Computed values

r²SCAN ΔSCF gives the (Mg$_{\mathrm{Ga}}$ + V$_{\mathrm{N}}$) complex in gallium nitride GaN (charge 0, atom: Mg with 3 N at 2.00 Å, part of the defect) (remark: such values missed their lab check, which had only other elements; the frozen core may make Mg's shifts 10 to 20% too large) a Mg 2p BE shift referenced to the magnesium-on-gallium defect with charge -1 of 1.09 eV, a Mg 2p BE shift due to initial-state effects, relative to the Mg-on-Ga defect at q = -1 of 1.22 eV and a final-state relaxation contribution to the Mg 2p BE shift (reference: Mg on the Ga sublattice at charge -1) of -0.13 eV.
HSE06 ΔSCF on r²SCAN geometries gives the V$_{\mathrm{Mg}}$ defect in magnesium oxide MgO (charge -2, atom: Mg with 6 O at 1.98 to 2.12 Å, 4.2 Å from the defect) (remark: such values missed their lab check, which had only other elements; the frozen core may make Mg's shifts 10 to 20% too large) a Mg 2p core-electron binding energy shift (ΔCEBE) relative to the pristine lattice of -0.96 eV.
HSE06 ΔSCF on r²SCAN geometries predicts that the (Ge$_{\mathrm{Si}}$ + Mg$_{\mathrm{Si}}$) complex in α-quartz SiO$_{2}$ (charge -2, atom: Mg with 4 O at 1.88 to 1.92 Å, part of the defect) (remark: such values missed their lab check, which had only other elements; the frozen core may make Mg's shifts 10 to 20% too large) has a Mg 2p BE shift referenced to the magnesium-on-silicon defect with charge -2 of 0.10 eV.
HSE06 ΔSCF on r²SCAN geometries predicts that Mg on Al's site next to a vacancy of O in α-Al2O3 [R-3c] (charge -1, atom: Mg with 5 O at 1.96 to 2.19 Å, part of the defect) (remark: such values missed their lab check, which had only other elements; the frozen core may make Mg's shifts 10 to 20% too large) has a Mg 2p BE shift referenced to the magnesium-on-aluminum defect with charge -1 of -0.05 eV.
HSE06 ΔSCF on r²SCAN geometries predicts that Mg on Hf's site next to a vacancy of O in monoclinic HfO2 [P21/c] (charge 0, on the O site with 3 Hf at 2.04 to 2.14 Å, atom: Mg with 6 O at 2.05 to 2.28 Å, part of the defect) (remark: such values missed their lab check, which had only other elements; the frozen core may make Mg's shifts 10 to 20% too large) has a Mg 2p BE shift referenced to the magnesium-on-hafnium defect with charge -2 of 0.66 eV.